Simulation summary

Task: estimate the r2SCAN result for HfO2 (Pca21) (-0.5% uniaxial strain along [100]).
Answer: longest distance from O to its first shell of neighbours 2.234 Å and mean transverse strain 0.120 %

Task: estimate the HSE06 result for Ca3GeO (Imma) (+0.75% biaxial strain in the (001) plane).
Answer: longest distance from O to its first shell of neighbours 2.386 Å and strain normal to the (001) plane -0.323 %